DFT results

Calculations on lead at the tin position (PbSn) (site 1 of 2) in ordered Cd$_{0.75}$Hg$_{0.25}$SnTe$_2$ (C2/m, monoclinic) (1-in-8 replacement) with r²SCAN yield a D(E) averaged from about 0.4 eV below to about 0.4 eV above E$_F$ of 0.285 states/eV per atom.